rev-vdW-DF2 gives an ordered monolayer of the thiol C12H26S (R-SH → RS* + ½ H2, R = dodecyl) on clean Cu(111) (3.64 molecules/nm², 1 per cell) (remark: not checked against measurements; without the metal adatoms that real thiolates bind) a reaction energy per molecule (from the uncoated surface and the gas, negative if favourable) of -2.07 eV and a reaction energy per area (from the uncoated surface and the gas, negative if favourable) of -7.6 eV/nm².